[DFT-PBE] K₃HoV₂Se₈ [P2₁]: formation energy from the elements = -1.4 eV per atom